Simulation summary

Calculations on the (011) surface of Y3Ag3Ga8 [Immm] with GGA-PBEsol yield a surface energy γ of 1.17 J m-2.
Calculations on Hf2TiN (hafnium titanium nitride) [Immm] with r²SCAN yield a shear elastic modulus of 90 GPa and a tensile modulus of 229 GPa.
With r²SCAN+rVV10, we obtain for CaPbO3 [Pnma] a B0 of 134 GPa.
With r²SCAN, against HSE06's band edges, we obtain for the point defect P_{S} in Cu2ZnIn2S5 (copper zinc indium sulfide) [Cm] a depth of the deepest CTL from the closest band edge of 0.54 eV, an acceptor energy level EA measured from the top of the valence band of 0.62 eV, a defect capture barrier Eb (classical) of 0.64 eV and a photon energy at the acceptor emission maximum of 0.52 eV.
Calculations on SrZrO3 (strontium zirconium oxide) [Cmcm] with r²SCAN yield a r2SCAN-calculated ε_inf of 4.24.
With r²SCAN, we obtain for AgMg2AlS4 [Pmn21] a magnetization M of 0.00 μB per atom.
With r²SCAN, we obtain for the (01-18) surface of Zr4BN3 [R-3m] (remark: on (01−18), next to B and Zr) a kinetic barrier to dissociative adsorption of H2 gas with the r2SCAN meta-GGA of 0.055 eV, a r2SCAN H2* dissociation barrier of 0.26 eV, a r²SCAN transition state energy for dissociative chemisorption of H2 of 0.06 eV and an EFS(H2 dissociation, adjacent fragments, r²SCAN) of -0.99 eV.
With HSE, we obtain for CaNiF6 (calcium nickel fluoride) [R-3] a computed band gap of 4.42 eV.
Calculations on a (001) slab of Y6In3O (yttrium indium oxide) [Cmc21] with r²SCAN (remark: on the In side of (001), next to Y) yield a r2SCAN N2* dissociation barrier of 0.92 eV.
With r²SCAN, we obtain for the point defect H_{i} in Pd3Pb2P (palladium lead phosphide) [Cmc21] a H binding energy (one added atom) of -0.61 eV, a volume occupied by a single inserted H atom of 6.9 Å^3 and a ΔM_tot of the cell on adding one H atom of 0.00 μB.
With RPBE, we obtain for the (100) surface of MnV2O4 [Fd-3m] a RPBE adsorption energy of Cl of -1.52 eV.
With r²SCAN, we obtain for PbYF5 (lead yttrium fluoride) [C2/c] an atomic volume of 14.0 Å³ per atom.
Calculations on Gd3CdAlS7 (gadolinium cadmium aluminum sulfide) [P63] with r²SCAN yield a shear elastic modulus of 33 GPa and a tensile modulus of 85 GPa.
Calculations on Cd7BeIn16Br32 (cadmium beryllium indium bromide) [C2/m] with HSEsol yield an enthalpy of formation of -0.80 eV atom⁻¹.
Calculations on ScCuTeS [P3m1] with r²SCAN+rVV10 yield an atomic volume of 22.1 Å³ per atom.
With r²SCAN, we obtain for a (311) slab of Zr4Pt2N (zirconium platinum nitride) [Fd-3m] a surface energy γ of 2.14 J m-2.
Calculations on the (331) surface of Heusler Co2FeGe [Fm-3m] with r²SCAN+rVV10 yield a surface energy γ of 2.55 J m-2.
With r²SCAN, we obtain for HfZr3O (hafnium zirconium oxide) [Pm-3m] a surface energy for the energetically favored orientation and termination of 1.42 J m-2 and a WF of the most easily formed facet in its most stable termination of 2.90 eV.
Calculations on Cs2Li2TiO4 [P-1] with HSE yield a computed direct band gap of 5.70 eV and a computed fundamental gap including spin–orbit effects of 5.58 eV.
Calculations on a (110) slab of BaTaO3 (barium tantalum oxide) [Pm-3m] with r²SCAN yield a surface energy γ of 1.40 J m-2.
Calculations on interstitial F in Sr2GeO4 [Pna21] with r²SCAN yield a F binding energy (one added atom) of 1.15 eV, a volume occupied by a single inserted F atom of 11.4 Å^3 and a ΔM_tot of the cell on adding one F atom of 1 μB.
With r²SCAN, we obtain for Heusler AlTiCo2 [Fm-3m] a shear elastic modulus of 123 GPa and a tensile modulus of 299 GPa.
Calculations on Mg3FeO4 (magnesium iron oxide) [C2/m] with r²SCAN+U yield a shear elastic modulus of 96 GPa and a tensile modulus of 241 GPa.
With r²SCAN, we obtain for the (100) surface of PbLa3I3 [I4132] a surface energy γ of 0.36 J m-2.